DFT results

r2SCAN gives LiF in Pnma a compression modulus of 46 GPa. When LiF (rocksalt, Fm-3m) is measured, the bulk modulus is 67.1 GPa (293 K).